DFT results

We ran HSE06 on CsKCd2As2 (P3m1) (remark: doubtful: it includes the strain energy of another functional's geometry) and found that its enthalpy of formation is -0.4 eV atom⁻¹.
We ran SevenNet-0 (machine-learned potential) on Mg2ZrTiO6 (P4/mmm) and found that its enthalpy of formation is -2.5 eV atom⁻¹.
When Sn3SeTe2 (P-3m1) is calculated with vdW-DF3-opt2, the enthalpy of formation is -0.4 eV atom⁻¹.
When AlScGe2O7 (C2) is calculated with r²SCAN, the enthalpy of formation is -2.6 eV atom⁻¹.
When InGa2AlP4 (P-42m) is calculated with PBEsol, the enthalpy of formation is -0.4 eV atom⁻¹.
When C6H8Cl2N2Pt (P2/c) is calculated with PBEsol (remark: doubtful: it includes the strain energy of another functional's geometry), the enthalpy of formation is -0.2 eV atom⁻¹.
We ran r²SCAN on Ag3Mn3VSe8 (R-3m) and found that its enthalpy of formation is -0.6 eV atom⁻¹.
We ran HSE06 on Cs2SnBrI3 (I4mm) and found that its enthalpy of formation is -1.3 eV atom⁻¹.
When Zr2FeRh (Cmmm) is calculated with mBEEF (remark: doubtful: it includes the strain energy of another functional's geometry), the enthalpy of formation is -0.6 eV atom⁻¹.
We ran PET-MAD-S 1.6 (machine-learned potential) on ordered Zr0.5Ti0.5Ag4 (C2/m) and found that its enthalpy of formation is 0.0 eV atom⁻¹.
We ran MACE-MPA-0+D3(BJ) (machine-learned potential) on ordered In0.5Ga0.5Se (P3m1) and found that its enthalpy of formation is -0.5 eV atom⁻¹.
When C10H8N2O2Te (P-1) is calculated with r2SCAN+D3(BJ) (remark: doubtful: it relaxed to a cell whose proportions differ from the given one's by over 8%), the enthalpy of formation is -0.1 eV atom⁻¹.
When Nb2Ni (Fmmm) is calculated with RPA@r2SCAN, the enthalpy of formation is -0.1 eV atom⁻¹.
We ran LDA on Rb3VTe4 (I-43m) and found that its enthalpy of formation is -0.7 eV atom⁻¹.
We ran r2SCAN+D3(BJ) on Na3PTe4 (Pmn21) (remark: doubtful: it includes the strain energy of another functional's geometry) and found that its enthalpy of formation is -0.6 eV atom⁻¹.
We ran HSE06 on SrCa5Se6 (C2/m) and found that its enthalpy of formation is -2.2 eV atom⁻¹.
When Ag2GeS3 (Cc) is calculated with PBEsol, the enthalpy of formation is -0.2 eV atom⁻¹. In the lab, Ag2GeS3 (Cmc21) shows a formation enthalpy of -198 kJ/mol (298 K, EMF).
We ran r²SCAN on TaCo6Ge5 (Cmmm) and found that its enthalpy of formation is 0.0 eV atom⁻¹.
When MnCu4ZnGaSn (P4/mmm) is calculated with r²SCAN (remark: doubtful: it includes the strain energy of another functional's geometry), the enthalpy of formation is 0.0 eV atom⁻¹.
We ran PBEsol on NbMo3 (P21/m) and found that its enthalpy of formation is 0.3 eV atom⁻¹.
When LaCuIn (P63/mmc) is calculated with PBEsol (remark: doubtful: it relaxed to a cell whose proportions differ from the given one's by over 8%), the enthalpy of formation is -0.3 eV atom⁻¹.
When Ni3Sn (I4/mmm) is calculated with OFR2, the enthalpy of formation is -0.2 eV atom⁻¹. In experiments on Ni3Sn (MgCd3 type, P63/mmc), the formation enthalpy is -24.6 kcal/mol, or -0.267 eV/atom (298 K).
We ran r²SCAN on A15 V3Pd (Pm-3n) and found that its enthalpy of formation is -0.1 eV atom⁻¹.
We ran MACE-MPA-0 (machine-learned potential) on Mg2ZrRu4Ge (P4/mmm) and found that its enthalpy of formation is -0.3 eV atom⁻¹.
When Cu2InSn (Amm2) is calculated with HSE06 (remark: doubtful: it includes the strain energy of another functional's geometry), the enthalpy of formation is 0.0 eV atom⁻¹.
We ran MS2 on WPt6Ga (P4/mmm) and found that its enthalpy of formation is -0.3 eV atom⁻¹.
We ran r2SCAN-L on PdNi3GeSi3 (R3) and found that its enthalpy of formation is -0.2 eV atom⁻¹.
We ran HSE06 on GaB2Sb3 (Imm2) and found that its enthalpy of formation is 0.2 eV atom⁻¹.
We ran MACE-MPA-0 (machine-learned potential) on LaCo2Zn2 (I4/mmm) and found that its enthalpy of formation is -0.1 eV atom⁻¹.
We ran PET-MAD-S 1.6+D3(BJ) (machine-learned potential) on CuAl2PS2 (I-4m2) and found that its enthalpy of formation is -0.9 eV atom⁻¹.
When Mn2V2Cr3Ru (Pmmm) is calculated with MACE-MPA-0 (machine-learned potential), the enthalpy of formation is 0.0 eV atom⁻¹.
When Sr4MgZn3Ge4 (C2/m) is calculated with PET-OMat-S (machine-learned potential), the enthalpy of formation is -0.5 eV atom⁻¹.